DFT results

compound	space group	system	functional	remark	result
CoIn8	P-62m	-	r2SCAN	-	density of states within about 0.2 eV of the Fermi level 0.432 states/eV per atom
Cu3AsS3Se	Cm	-2.25% biaxial strain in the (010) plane	PBEsol	-	density of states within about 0.2 eV of the Fermi level 0.233 states/eV per atom; energy relative to the unstrained cell 8.169 meV/atom; mean in-plane stress, positive in tension -2.974 GPa
TcCuF6	R-3	on the lattice of TcAgF6	SCAN+rVV10	doubtful: the average over energy may be far from the value at the Fermi level itself, and can even change the other way	density of states within about 0.2 eV of the Fermi level 1.741 states/eV per atom
Ni7Rh	Fm-3m	-	GAM	-	density of states within about 0.2 eV of the Fermi level 1.720 states/eV per atom; spin polarisation near the Fermi level -82.05 %; largest spin moment on one atom 0.868 μB
W3GeSi5	I4mm	-	HSE06	-	density of states within about 0.2 eV of the Fermi level 0.053 states/eV per atom
Cr2VB4	Immm	-	SCAN	-	density of states within about 0.2 eV of the Fermi level 0.558 states/eV per atom
AuLa3N3	P4/mmm	+2.25% uniaxial strain along [100], other dimensions held	HSE03+SOC	-	density of states within about 0.2 eV of the Fermi level 0.238 states/eV per atom; energy relative to the unstrained cell 5.664 meV/atom; uniaxial stress, positive in tension 4.330 GPa
ScTe	P63/mmc	+2% biaxial strain in the (0001) plane, other dimensions held	GAM	-	density of states within about 0.2 eV of the Fermi level 0.694 states/eV per atom; energy relative to the unstrained cell 4.925 meV/atom; mean in-plane stress, positive in tension 1.646 GPa
InSbTe3	P3m1	-	r2SCAN+D3(BJ)	-	density of states within about 0.2 eV of the Fermi level 0.082 states/eV per atom
Co2YSi2	I4/mmm	-	r2SCAN	-	density of states within about 0.2 eV of the Fermi level 0.474 states/eV per atom
Ru4FeZr	F-43m	on the lattice of ZrFeCo4	PBEsol	-	density of states within about 0.2 eV of the Fermi level 1.151 states/eV per atom; spin polarisation near the Fermi level -1.33 %; largest spin moment on one atom 2.531 μB
CuIn2	P-3m1	-	HSE06	-	density of states within about 0.2 eV of the Fermi level 0.315 states/eV per atom
Al2Ti5C3 MAX phase	-	+2% uniaxial strain along [11-20]	HSE06	-	density of states within about 0.2 eV of the Fermi level 0.227 states/eV per atom; energy relative to the unstrained cell 5.512 meV/atom; uniaxial stress, positive in tension 6.702 GPa
CaNi2AlSi	I-4m2	-	r2SCAN	-	density of states within about 0.2 eV of the Fermi level 0.538 states/eV per atom
VHf2S2Se4	P-3m1	-	r2SCAN+D3(BJ)+SOC	-	density of states within about 0.2 eV of the Fermi level 0.240 states/eV per atom; largest spin moment on one atom 1.441 μB; largest orbital moment on one atom, in size 0.035 μB
IrCs2F6	Fm-3m	+3% biaxial strain in the (111) plane, other dimensions held	PBEsol	-	density of states within about 0.2 eV of the Fermi level 0.914 states/eV per atom; spin polarisation near the Fermi level -99.57 %; largest spin moment on one atom 0.492 μB; energy relative to the unstrained cell 3.466 meV/atom; mean in-plane stress, positive in tension 0.878 GPa
CuPt5P	P4/mmm	-0.75% biaxial strain in the (001) plane	r2SCAN-L	-	density of states within about 0.2 eV of the Fermi level 0.720 states/eV per atom
TiMoRuIr5	Pmm2	-	PBEsol	-	density of states within about 0.2 eV of the Fermi level 0.545 states/eV per atom
Mn4Co2GaSi	P-4m2	+1.2% biaxial strain in the (001) plane	PBEsol	doubtful	density of states within about 0.2 eV of the Fermi level 0.558 states/eV per atom; spin polarisation near the Fermi level 91.73 %; largest spin moment on one atom 2.630 μB; energy relative to the unstrained cell 2.720 meV/atom; mean in-plane stress, positive in tension 3.291 GPa
Al3AgPr	I4mm	-	LDA+U	-	density of states within about 0.2 eV of the Fermi level 3.015 states/eV per atom; spin polarisation near the Fermi level 90.83 %; largest spin moment on one atom 1.913 μB
Al5Ni4Pt	P4/m	-2% biaxial strain in the (001) plane	PBEsol	-	density of states within about 0.2 eV of the Fermi level 0.406 states/eV per atom; energy relative to the unstrained cell 3.775 meV/atom; mean in-plane stress, positive in tension -2.202 GPa
CrSrPO2	P4/mmm	at 4 GPa	mBEEF	-	density of states within about 0.2 eV of the Fermi level 0.631 states/eV per atom
Ta	Im-3m	+1% biaxial strain in the (111) plane	LAK	-	density of states within about 0.2 eV of the Fermi level 1.298 states/eV per atom; mean Fermi velocity 5.660 10⁵ m/s; energy relative to the unstrained cell 3.878 meV/atom; mean in-plane stress, positive in tension 3.176 GPa
Ag2PdTe	Cmcm	-	HSE06	-	density of states within about 0.2 eV of the Fermi level 0.097 states/eV per atom